Compound & Symmetry & Case & Functional & Volume per atom [A^3/atom] \\
\hline
intermetallic HfPdRuCu & P4/mmm & 2:2 superlattice & PET-OMAD-S (machine-learned potential) & 14.7 \\
intermetallic TaIr2Co & Ama2 & - & r2SCAN & 14.0 \\